Simulation summary

[PBEsol] YScGe₂O₇ [No. 5], -2.4% biaxial strain in the (001) plane, other dimensions held: E_strain = 14.77 meV per atom, mean in-plane stress (negative in compression) = -7.818 GPa
[PET-OMat-S (machine-learned potential)] Mg₃HgTe₄ [No. 215], +3% uniaxial strain along [001]: E_strain = 2.100 meV per atom, uniaxial tensile stress (negative in compression) = 0.680 GPa
[PET-OMat-S (machine-learned potential)] L12 TiPt3 [Pm-3m], -2% uniaxial strain along [111]: E_strain = 6.612 meV per atom, uniaxial tensile stress (negative in compression) = -6.995 GPa
[PET-MAD-S 1.6 (machine-learned potential)] Li₃TaO₄ [No. 12], -1% biaxial strain in the (001) plane: E_strain = 1.322 meV per atom, mean in-plane stress (negative in compression) = -2.330 GPa
[MACE-MPA-0 (machine-learned potential)] LiSrZnF₆ [No. 149], -0.75% biaxial strain in the (0001) plane: E_strain = 0.382 meV per atom, mean in-plane stress (negative in compression) = -0.580 GPa
[PBEsol] Mg₆SSe₂Te₃ [No. 6], -2.4% biaxial strain in the (100) plane: E_strain = 6.128 meV per atom, mean in-plane stress (negative in compression) = -1.416 GPa
[OFR2] ScTaO4 [I-4m2], -2.25% uniaxial strain along [001]: E_strain = 2.957 meV per atom, uniaxial tensile stress (negative in compression) = -3.006 GPa
[PET-MAD-S 1.6 (machine-learned potential)] zinc-blende ZnS [F-43m], +3% uniaxial strain along [110], other dimensions held: E_strain = 6.658 meV per atom, uniaxial tensile stress (negative in compression) = 3.612 GPa
[r2SCAN] HgZn₃S₂Se₂ [No. 6], +2% uniaxial strain along [100]: E_strain = 2.871 meV per atom, uniaxial tensile stress (negative in compression) = 2.035 GPa
[PBEsol] MgZnO₂ [No. 123], -1.5% uniaxial strain along [110]: E_strain = 1.498 meV per atom, uniaxial tensile stress (negative in compression) = -3.243 GPa
[PET-MAD-S 1.6 (machine-learned potential)] BaHgSe2 [Amm2], +2% uniaxial strain along [100]: E_strain = 1.830 meV per atom, uniaxial tensile stress (negative in compression) = 0.938 GPa
[PBEsol] ZnAl₄Sb₄S [No. 160], +3.38% shear strain between [0001] and [1-100]: E_strain = 2.367 meV per atom, shear stress τ = 0.811 GPa
[CHGNet 0.3.0 (machine-learned potential)] Na₃MnH₆ [No. 148], -2.4% biaxial strain in the (11-20) plane: E_strain = 0.866 meV per atom, mean in-plane stress (negative in compression) = -1.175 GPa
[PET-OMat-S (machine-learned potential)] RbLiCl₂ [No. 129], +2.4% uniaxial strain along [001], other dimensions held: E_strain = 1.554 meV per atom, uniaxial tensile stress (negative in compression) = 0.722 GPa
[PBEsol] CdHg₃STe₃ [No. 38], +0.8% biaxial strain in the (001) plane: E_strain = 0.491 meV per atom, mean in-plane stress (negative in compression) = 0.294 GPa
[PBEsol+D3(BJ)] InAl₂BN₄ [No. 111], +1% biaxial strain in the (001) plane: E_strain = 2.016 meV per atom, mean in-plane stress (negative in compression) = 3.111 GPa
[r²SCAN+rVV10] MgZn4Se3Te2 [R3m], +2% biaxial strain in the (0001) plane: E_strain = 6.677 meV per atom, mean in-plane stress (negative in compression) = 2.031 GPa
[MACE-MPA-0 (machine-learned potential)] Mo₂Ag₂Cu [No. 107], +1.6% uniaxial strain along [001]: E_strain = 1.381 meV per atom, uniaxial tensile stress (negative in compression) = 1.778 GPa
[SevenNet-0 (machine-learned potential)] scheelite LuVO₄, -1.2% biaxial strain in the (110) plane: E_strain = 2.061 meV per atom, mean in-plane stress (negative in compression) = -2.350 GPa
[SevenNet-0 (machine-learned potential)] open-framework Si (Si24) [Cmcm], +1.12% shear strain between [010] and [001]: E_strain = 0.186 meV per atom, shear stress τ = 0.242 GPa
[r²SCAN+rVV10] SrPdH₄ [No. 71], +4.5% shear strain between [001] and [100]: E_strain = 0.880 meV per atom, shear stress τ = 0.513 GPa
[rVV10] SnSi₇ [No. 115], +1% biaxial strain in the (001) plane, other dimensions held: E_strain = 2.378 meV per atom, mean in-plane stress (negative in compression) = 1.735 GPa
[LDA] LiCdPTe4 [I-4], -1.6% uniaxial strain along [110]: E_strain = 0.351 meV per atom, uniaxial tensile stress (negative in compression) = -0.222 GPa
[LDA] InP, +5.4% shear strain between [001] and [110]: E_strain = 10.22 meV per atom, shear stress τ = 2.454 GPa
[PET-OMat-S (machine-learned potential)] D022 NbNi₃, +2% uniaxial strain along [001], other dimensions held: E_strain = 4.307 meV per atom, uniaxial tensile stress (negative in compression) = 5.503 GPa
[PET-OMat-S+D3(BJ) (machine-learned potential)] PtO₂ [No. 186], +2% biaxial strain in the (0001) plane, other dimensions held: E_strain = 12.81 meV per atom, mean in-plane stress (negative in compression) = 8.231 GPa
[GFN1-xTB (tight binding)] TiPd₇ [No. 139], +1.2% biaxial strain in the (100) plane: E_strain = 1.796 meV per atom, mean in-plane stress (negative in compression) = 1.546 GPa
[LDA] SiGeCl₄ [No. 31], +3% biaxial strain in the (100) plane, other dimensions held: E_strain = 3.371 meV per atom, mean in-plane stress (negative in compression) = 0.634 GPa
[PET-MAD-S 1.6 (machine-learned potential)] Mg2La2Pd [I4/mmm], +1.5% biaxial strain in the (001) plane: E_strain = 1.604 meV per atom, mean in-plane stress (negative in compression) = 0.652 GPa
[r²SCAN+rVV10] RbK2ReO4 [I-4], -0.8% biaxial strain in the (001) plane: E_strain = 0.645 meV per atom, mean in-plane stress (negative in compression) = -0.643 GPa
[r2SCAN] Mg₃BN₃ [No. 123], +2.4% uniaxial strain along [110]: E_strain = 2.487 meV per atom, uniaxial tensile stress (negative in compression) = 3.167 GPa
[PBEsol] RuAsP [No. 31], +3% biaxial strain in the (001) plane, other dimensions held: E_strain = 35.99 meV per atom, mean in-plane stress (negative in compression) = 11.67 GPa